Computed values

compound  symmetry  case  functional  result
CsH6KO6Sn  No. 146  -  DFT (PBEsol)  heat of formation -1.40 eV/atom
NiPdZn2  No. 47  sheared by +3.6% between the [100] and [001] axes  optB88-vdW  electronic density of states near the Fermi level (within about 0.2 eV) 0.281 states/eV per atom; average Fermi velocity 7.897 10⁵ m/s; strain energy per atom 2.552 meV atom⁻¹; shearing stress 1.804 GPa